Computed values

[EAM (force field)] NiCo3Fe4 [I4/mmm, #139], +1.2% biaxial strain in the (100) plane: elastic strain energy = 3.248 meV per atom, mean in-plane normal stress in the tension-positive convention = 3.695 GPa
[GFN1-xTB (tight binding)] Ni3CoSi8 [Pmmm, #47], +2% biaxial strain in the (001) plane, other dimensions held: elastic strain energy = 8.147 meV per atom, mean in-plane normal stress in the tension-positive convention = 4.207 GPa
[PBE] Cu3Al5 [Pmm2], -2.25% uniaxial strain along [001], other dimensions held (remark: doubtful): elastic strain energy = 3.680 meV per atom
[SevenNet-0 (machine-learned potential)] Nb2HfPb3O9 [Cmmm, #65], +2.4% biaxial strain in the (001) plane, other dimensions held: elastic strain energy = 18.07 meV per atom, mean in-plane normal stress in the tension-positive convention = 7.925 GPa
[PET-OMat-S (machine-learned potential)] zinc blende ZnS, +3% biaxial strain in the (001) plane, other dimensions held: elastic strain energy = 16.28 meV per atom, mean in-plane normal stress in the tension-positive convention = 4.023 GPa
[r²SCAN] rhombohedral TaBiBa2O6, -0.8% biaxial strain in the (0001) plane: elastic strain energy = 1.480 meV per atom, mean in-plane normal stress in the tension-positive convention = -1.906 GPa
[SevenNet-0 (machine-learned potential)] In6ZnGeN8 [P3m1, #156], +1.12% shear strain between [1-100] and [0001]: elastic strain energy = 0.272 meV per atom, shear stress = 0.516 GPa
[r²SCAN] AlAs (aluminium arsenide), -4.5% biaxial strain in the (110) plane: elastic strain energy = 48.23 meV per atom, mean in-plane normal stress in the tension-positive convention = -7.631 GPa
[PBEsol] alpha-germanium(IV) nitride, -2.4% biaxial strain in the (0001) plane, other dimensions held: elastic strain energy = 19.29 meV per atom, mean in-plane normal stress in the tension-positive convention = -10.69 GPa
[PBE] InGaN2 [P3m1], +1.5% biaxial strain in the (10-10) plane, other dimensions held: elastic strain energy = 6.086 meV per atom, mean in-plane normal stress in the tension-positive convention = 4.711 GPa
[PBE] YTaO4 (yttrium orthotantalate) [P2_1, #4], +2.4% biaxial strain in the (001) plane, other dimensions held (remark: doubtful: it includes the strain energy of another functional's geometry): elastic strain energy = -2.902 meV per atom
[rVV10] ScGeSbTe4 [R3m, #160], -2% biaxial strain in the (0001) plane: elastic strain energy = 5.598 meV per atom, mean in-plane normal stress in the tension-positive convention = -1.448 GPa
[Tersoff (force field)] Ge7Si5 [Cm, #8], -3.6% biaxial strain in the (001) plane: elastic strain energy = 31.33 meV per atom, mean in-plane normal stress in the tension-positive convention = -6.708 GPa
[SevenNet-l3i5+D3(BJ) (machine-learned potential)] Al2GaN3 [Immm, #71], +2% biaxial strain in the (001) plane: elastic strain energy = 12.00 meV per atom, mean in-plane normal stress in the tension-positive convention = 10.85 GPa
[PET-OMat-S (machine-learned potential)] Co2Fe3 [Fmmm, #69], +2.25% biaxial strain in the (001) plane, other dimensions held: elastic strain energy = 12.84 meV per atom, mean in-plane normal stress in the tension-positive convention = 7.880 GPa
[PET-MAD-S 1.6 (machine-learned potential)] InGaPAs [P-4m2], +0.75% biaxial strain in the (001) plane: elastic strain energy = 0.805 meV per atom, mean in-plane normal stress in the tension-positive convention = 0.706 GPa
[PBEsol] AlSc2YN4 [I4/mmm, #139], +1% uniaxial strain along [100]: elastic strain energy = 1.009 meV per atom, uniaxial normal stress (compression negative) = 2.935 GPa
[PBE] B1 lead sulphide, +2.4% shear strain between [001] and [110]: elastic strain energy = 0.980 meV per atom, shear stress = 0.482 GPa
[r²SCAN] cubic cesium lead trifluoride [Pm-3m, #221], +2% biaxial strain in the (001) plane, other dimensions held: elastic strain energy = 5.477 meV per atom, mean in-plane normal stress in the tension-positive convention = 2.231 GPa
[MACE-MPA-0 (machine-learned potential)] In2Sc2YN5 [Imm2, #44], -2% biaxial strain in the (001) plane: elastic strain energy = 13.03 meV per atom, mean in-plane normal stress in the tension-positive convention = -8.318 GPa
[PBE+D4] HgCdSTe [Pmm2, #25], +2% biaxial strain in the (001) plane, other dimensions held: elastic strain energy = 7.299 meV per atom, mean in-plane normal stress in the tension-positive convention = 1.832 GPa
[PET-OMat-S (machine-learned potential)] GeSi2N4 [Pm, #6], +1% biaxial strain in the (100) plane: elastic strain energy = 2.761 meV per atom, mean in-plane normal stress in the tension-positive convention = 3.905 GPa
[Stillinger-Weber (force field)] Zn2SSe [P3m1, #156], +0.8% biaxial strain in the (0001) plane: elastic strain energy = 1.136 meV per atom, mean in-plane normal stress in the tension-positive convention = 1.054 GPa
[PET-OMat-S (machine-learned potential)] RuWNb2O8 [Cmm2, #35], -1% biaxial strain in the (001) plane: elastic strain energy = 2.058 meV per atom, mean in-plane normal stress in the tension-positive convention = -2.672 GPa
[PET-OMat-S (machine-learned potential)] Mo2WN3 [P-6m2, #187], -1% biaxial strain in the (11-20) plane: elastic strain energy = 4.068 meV per atom, mean in-plane normal stress in the tension-positive convention = -6.666 GPa
[PET-MAD-S 1.6 (machine-learned potential)] ScNaSe2O6 [Pnma, #62], +6.75% shear strain between [010] and [100]: elastic strain energy = 0.725 meV per atom, shear stress = 0.987 GPa
[PBE+D3] Ga2BAs3 [P3m1, #156], +3.6% biaxial strain in the (10-10) plane, other dimensions held: elastic strain energy = 29.76 meV per atom, mean in-plane normal stress in the tension-positive convention = 5.912 GPa
[PBE+D3(BJ)] Sn3SiSe8 [P-3m1, #164], -2.25% biaxial strain in the (0001) plane, other dimensions held: elastic strain energy = 12.10 meV per atom, mean in-plane normal stress in the tension-positive convention = -3.597 GPa
[SevenNet-l3i5 (machine-learned potential)] Ga3In2Sb5 [R3m, #160], +1% biaxial strain in the (0001) plane: elastic strain energy = 1.286 meV per atom, mean in-plane normal stress in the tension-positive convention = 0.634 GPa
[rigid-ion Morse (force field)] α-quartz SiO2 [P3221], +3% uniaxial strain along [0001]: elastic strain energy = 3.470 meV per atom, uniaxial normal stress (compression negative) = 2.850 GPa
[PBEsol] zinc blende boron monophosphide, -4.5% biaxial strain in the (111) plane: elastic strain energy = 73.62 meV per atom, mean in-plane normal stress in the tension-positive convention = -24.50 GPa
[PBE+D3] SnSSe [P6_3mc, #186], +1.5% biaxial strain in the (0001) plane: elastic strain energy = 4.277 meV per atom, mean in-plane normal stress in the tension-positive convention = 1.768 GPa